Task: estimate the DLPNO-CCSD(T)/CBS//B3LYP-D4 plus ωB97M-V/SMD solvation result for water attack on cluster-modeled SiO2 (Si(OH)3-OSi(OH)3) with Si-O bond rupture in aqueous solution (neat H₂O, associative path, 3 added explicit H₂O) (remark: this method missed its lab check).
Answer: ΔG‡ at 25 °C (maximum rise in G from the reactants or any prior minimum) 92.7 kJ mol⁻¹ and log10 of the Eyring rate constant per bond (s⁻¹) in pure water at 25 °C -3.5

Task: estimate the dielectric-dependent r2SCAN hybrid on r2SCAN geometries result for substitutional Ga on the Al site at a mixed-type threading dislocation with b = a + c in hexagonal AlN in P63mc, no. 186 (b = 1/3⟨11-23⟩, line direction [0001], slip plane (1-100), lowest-energy core found, one defect every 10.0 Å along the line) (remark: the same calculation in r2SCAN missed its lab check in Si; may not be converged with the cell's size).
Answer: dislocation binding energy of the defect with charge 0, positive if attractive 0.28 eV

Q: What does ωB97M-V/SMD//B3LYP-D4 give for the second transition state in the aqueous cleavage of the Si-Si bond of SiF-Si across the dimer of a nine-atom cage cut from Si(100) and capped with H (a cluster model of silicon) by water (3 further explicit waters, in pure water, direct path with no adduct; at this point: 2 H transfers)?
A: The IAO atomic charge at the Si centre is 1.13 e and the partial charge on the leaving silicon from intrinsic atomic orbital analysis is -0.23 e.

Task: estimate the r2SCAN molecular dynamics result for one impact of a neutral 5 eV Ar atom on graphite (0001) substrate (incident angle 45° (0° = normal), undeflected path 1.42 Å from one C and 0.43 Å from a second, both in the topmost layer, sample at 0 K, frame with the highest force on the projectile) (remark: the total energy wasn't well conserved; one trajectory, not a mean).
Answer: projectile kinetic energy 2.69 eV

Task: estimate the ωB97M-V//r2SCAN+rVV10 result for AlMe2Cl adsorbed on fluorinated α-Al2O3(0001), with 5.1 terminal F and 5.1 bridging F per nm² (associative (non-dissociative) adsorption at 0.73 nm⁻²) (remark: not checked against measurements).
Answer: adsorption energy referenced to half a gas-phase [AlMe2Cl]2 molecule -1.07 eV

Q: What does HSE06 (relaxed in HSE06) give for F on O's site in amorphous InGaZnO4 of low density (4.75 g/cm³) (at an O site originally bonded to Ga at 1.81 Å, In at 2.05 Å, In at 2.21 Å, Fermi level at the conduction band minimum, against ½F2 and ½O2) (remark: a learned potential made the glass; not checked against measurements; one site in one model; may include the glass's own relaxation)?
A: The formation energy at charge +1 is -0.19 eV.

Q: What does B2GP-PLYP-D3(BJ)//ωB97X-D3(BJ) give for the gas-phase ion-pair formation e⁻ + SnBr2I → SnBrI⁺ + Br⁻ + e⁻ (remark: not checked against measurements)?
A: The thermochemical threshold at 0 K is 7.23 eV.

Task: estimate the ωB97M-V//PBE0-D3(BJ) result for gaseous Cr(mmp)3 (mmp: 1-methoxy-2-methyl-2-propoxo).
Answer: broken-symmetry doublet–quartet energy difference, E(BS doublet) − E(quartet) 84.4 kJ mol⁻¹

Q: What does r²SCAN give for an O atom (bonded to 2 In and 1 Zn; 2.94 Å from the defect) at interstitial H (charge -1; as H on metal; nearest metals Zn at 1.7 Å, In at 1.8 Å, In at 2.4 Å, In at 3.1 Å and Zn at 3.6 Å) in amorphous indium gallium zinc oxide with an atomic ratio of In:Ga:Zn = 2:1:2 (remark: not checked against measurements; a learned potential made the glass; usually not the lowest form at this charge; without the cell's charged background, about 0.2 eV higher per unit of positive charge; with the core hole its sign may differ)?
A: The initial-state chemical shift of the O 1s binding energy from its mean in the defect-free film is -0.68 eV and the change in the atom's initial-state O 1s binding energy on introducing the defect is -0.30 eV.

Q: What does transition-state theory on ωB97M-V//r2SCAN+rVV10 give for the reaction O-H* + MoOCl4 → O-MoOCl3* + HCl on a-TiO2 slab with 4.1 surface OH per nm² (10 Pa gas pressure, 1.46 nm² cell) (remark: not checked against measurements; one patch of a glass that a learned potential made; with estimated vibrations)?
A: The EA (Arrhenius) for volatile product desorption at 250 °C is 0.33 eV and the log10 of the desorption rate constant of the gaseous product in s⁻¹ at 250 °C is 12.8.

Q: What does r²SCAN give for the recoil ejection of Al from the surface of Al(100) without adsorbates (kick 25° from the outward normal at a random open azimuth to the Al atom, which has 8 Al-Al bonds to the surface and is outermost, 1.27 nm² cell at 0 K) (remark: this method missed its lab check on differences between elements' cohesive energies)?
A: The rigid dissociation energy for loss of neutral Al (no atoms relaxed) is 4.20 eV.

Q: What does RPBE on rescaled r2SCAN geometries give for an isolated [10-10] nanowire with a diameter of 0.86 nm, made of hexagonal Ru in P63/mmc, no. 194 (periodic cell containing 20 atoms) (remark: functionals differ widely on its moments)?
A: The largest local magnetic moment on any atom is 0.57 μ_B, the lowest site magnetic moment (largest moment taken as positive) is 0.03 μ_B and the summed site magnetic moments Σm_i per 20-atom cell is 3.84 μ_B.

Task: estimate the transition-state theory with Eckart tunneling on ωB97M-V//ωB97X-D3(BJ) result for the bimolecular gas-phase abstraction step SiH3 + InCl3 → SiH3Cl + InCl2 (remark: overstated, as the saddle lies below the reactants).
Answer: log₁₀ reaction probability per collision (100 °C, high-pressure limit) -0.3, log₁₀ reaction probability per collision (200 °C, high-pressure limit) -0.8, log₁₀ reaction probability per collision (300 °C, high-pressure limit) -1.3 and log₁₀ reaction probability per collision (400 °C, high-pressure limit) -1.7

Q: What does optB88-vdW//rev-vdW-DF2 give for cyclo[C(CCH2)CHCHCHCH](ads) → cyclo[C(CCH2)CCHCHCH](ads) + H(ads) on the mixed Ru/Si-terminated (110) surface of CsCl-structured RuSi (remark: not checked against measurements)?
A: The energy change of the surface reaction, each species adsorbed on its own is -0.15 eV.

Task: estimate the rev-vdW-DF2 result for the band of the rock of SiH2 bonded to I and O (mixed with the skeletal bend at SiH2 bonded to I and O; twist of SiH2 bonded to I and O; one mode per cell) at the reacting site after the step O-H* + SiH2I2 → O-SiH2I* + HI on a-SiO2 with 4.1 surface OH sites per nm² (cell area 1.5 nm²) (remark: such values missed their lab check in r2SCAN+rVV10; one small patch, and a learned potential made the glass; the product may have lower forms).
Answer: harmonic normal-mode frequency 545 cm⁻¹

Task: estimate the r2SCAN-D4//PBE0-D3(BJ) result for the gas-phase reaction WCl5 + H2O → WCl4(OH) + HCl (remark: not checked against measurements; spin-orbit coupling is treated only roughly; the barrier from the reactants' complex may be much higher).
Answer: enthalpy of activation, ΔH‡, at T = 298 K for a single step, with separated reactants as the zero of enthalpy 0.2 kJ mol⁻¹

Q: What does PBEsol give for the band of the O-H stretch of OH bonded to Hf (one mode per cell) at the reacting site before the step O-H* + SiMe3Cl → O-SiMe3* + HCl on hydroxylated m-HfO2(-111) with 2.3 terminal and 2.3 bridging OH groups per nm² (cell area 1.3 nm²)?
A: The average length of the stretching bonds is 0.972 Å.

Q: What does LDA give for Ca/Hf co-doped zinc-blende AlN (12.5% Ca and 12.5% Hf, as fractions of cation sites) (σ = 0, single SQS configuration, Al36Ca6Hf6N48) (remark: not checked against measurements)?
A: The a lattice parameter is 4.508 Å.

Q: What does HSE06//r2SCAN+rVV10 give for the removal of one surface atom as SiCl(g) on H-terminated Si(100)-(2×1), one H per dimer atom, after substituting Cl for 3.4 H per nm² (1.18 nm² surface cell) (remark: not checked against measurements; an upper bound)?
A: The lowest removal energy found among the sites, with any ligands supplied by the surface is 6.12 eV.

Task: estimate the binary-encounter-Bethe (BEB) theory on Hartree-Fock orbitals with an ωB97M-V threshold result for gaseous SnHBr2 (name: dibromohydridotin) (remark: not checked against measurements).
Answer: electron-impact ionisation rate coefficient for Maxwellian electrons at kT = 2 eV 4.4e-16 m³/s, electron-impact ionisation rate coefficient for Maxwellian electrons at kT = 3 eV 3.5e-15 m³/s, electron-impact ionisation rate coefficient for Maxwellian electrons at kT = 5 eV 2.2e-14 m³/s and electron-impact ionisation rate coefficient for Maxwellian electrons at kT = 10 eV 1e-13 m³/s

Task: estimate the ωB97M-V/C-PCM//B3LYP-D4 result for the aqueous cleavage of the Si-Si bond of SiH(OH)-SiH2 in the ring SiH(OH)(SiH2)4 (a cluster model of amorphous silicon) by OH⁻ (explicit solvation by 3 extra waters, 1 molar etchant, direct channel, not via an adduct) (remark: this method missed its lab check; the change with temperature is unreliable; a lower path may exist).
Answer: log10 of the per-bond transition state theory rate in s⁻¹ at 80 °C in 1 M etchant 1.6

Task: estimate the ωB97M-V result for the gas-phase reaction WCl6 + SiH4 → WHCl5 + SiH3Cl (remark: not checked against measurements).
Answer: enthalpy of activation, ΔH‡, at T = 298 K for a single step, with separated reactants as the zero of enthalpy 85.3 kJ mol⁻¹, one-step Gibbs free energy barrier at 298 K and 1 bar relative to the separated reactants 120 kJ mol⁻¹, one-step Gibbs free energy barrier at 500 K and 1 bar relative to the separated reactants 145 kJ mol⁻¹, one-step Gibbs free energy barrier at 700 K and 1 bar relative to the separated reactants 168 kJ mol⁻¹ and activation entropy at 298 K and 1 bar for a single step, relative to separated reactants -118 J/(mol K)

Q: What does harmonic transition-state theory on r2SCAN+rVV10//rev-vdW-DF2 give for CH3CHC* dissociation to CH2CHC* + H* on the CoSi(100) surface exposing both Co and Si (remark: the same calculation in rev-vdW-DF2 missed its lab check on barriers; the slab's lower magnetic state isn't used)?
A: The log10(k1/s⁻¹), forward step, T = 200 °C is 8.1, the log10(k1/s⁻¹), forward step, T = 300 °C is 8.9, the log10(k1/s⁻¹), forward step, T = 400 °C is 9.4 and the log10 of the reverse rate constant in s⁻¹ at 300 °C, per site at unit coverages is 9.5.

Q: What does ωB97M-V/C-PCM//B3LYP-D4 give for H2O2-mediated oxidation of the Ge–Ge bond of GeH(GeH3)(SiH3)-GeH3 (a molecular model of SiGe) in water (3 extra explicit waters, c(etchant) = 1 mol/L, oxidation in one step) (remark: this method missed its lab check)?
A: The Gibbs free energy of the reactant complex relative to the separated reactants at 25 °C is 44.9 kJ mol⁻¹ and the Gibbs energy ΔG of the post-reactive complex relative to the reactants at infinite separation (25 °C) is -303.3 kJ mol⁻¹.

Q: What does PBEsol give for the C_Si substitutional defect at the coherent heterointerface of C54 TiSi2(001) and α-quartz SiO2(0001) (O-terminated) (area per solute 0.59 nm², commensurate at 1:1 surface cells, twist angle of 0.1°, in-plane strains of -2.9% and -3.4% in SiO2, lattice axes labelled a < b < c) (remark: not checked against measurements; an idealized interface, with no sites tried inside the SiO2; the solute relaxes over 1 Å off that site)?
A: The impurity segregation energy at the most favourable site with respect to a substitutional lattice site in bulk TiSi2 (negative = exothermic) is -2.86 eV.

Q: What does scalar-relativistic MP2 give for an isolated neutral As–I atom pair (energy: CM frame, scattering: classical, potential: repulsive part, state: lowest found) (remark: not checked against measurements)?
A: The σm at 100 eV is 5.03 Å² and the σm at 300 eV is 3.12 Å².

Task: estimate the r2SCAN on r2SCAN+rVV10 geometries result for an F atom (bonded to C; one of 4 alike) of gaseous carbon tetrafluoride (CF4) (isolated gas-phase molecule).
Answer: Q_Bader of F (ground state) -0.66 e and QTAIM charge of F in the presence of the core hole, including the hole's charge 0.09 e

Q: What does LDA give for Sc/Sb co-substituted anatase TiO2 with 4 Sc and 4 Sb on the Ti sublattice per 8 f.u. (most stable of the configurations tested, unstressed I-4m2 structure, axes as in ideal anatase with a ≤ b) (remark: the same calculation in PBEsol on the r2SCAN+rVV10 structure missed its lab check)?
A: The electronic contribution to the permittivity along a is 4.15, the ion-clamped dielectric constant along b is 4.15 and the ε^∞_cc is 4.09.

Q: What does harmonic transition-state theory on RPBE//rev-vdW-DF2 give for the reaction CH3N* → CH3* + N* on Al-terminated γ-TiAl(110) (remark: a lower minimum than the products' lies just after the saddle)?
A: The log10 of the reverse rate constant in s⁻¹ at 300 °C, per site at unit coverages is -3.4.

Task: estimate the RPBE result for an Hf(0001) substrate with a pseudomorphic V coating (remark: the same calculation in r2SCAN+rVV10 missed its lab check on wetting; the slab's magnetism may be an artefact).
Answer: ΔE per atom for adding monolayer 1 from unstrained bulk metal (< 0 for wetting) 0.65 eV, ΔEf (ML 2) per atom vs. unstrained bulk metal 0.35 eV, ΔEf (ML 3) per atom vs. unstrained bulk metal 0.48 eV, surface energy change Δγ at 1 ML, with the film metal referenced to its bulk 1.15 J/m2, binding energy per atom of the first monolayer relative to free atoms (positive = bound) 4.18 eV and burial energy per atom of the first monolayer, below the substrate's top layer -0.05 eV

Task: estimate the r2SCAN+rVV10 result for ZrO2 in the tetragonal P42/nmc phase with 6.25% titanium substitution on the cation sublattice (0% biaxial strain relative to the polar phase's (111) plane, lowest-energy orientation for this phase, one Zr30Ti2O64 SQS cell) (remark: not checked against measurements).
Answer: mean electronic dielectric constant 5.14

Task: estimate the r2SCAN+rVV10//rev-vdW-DF2 result for RhCl2 adsorbed on the Rh(111) surface (remark: the same calculation in rev-vdW-DF2 missed its lab check; the slab's lower magnetic state isn't used).
Answer: E_form (ref. Rh(s), HCl(g), H2(g)) -1.59 eV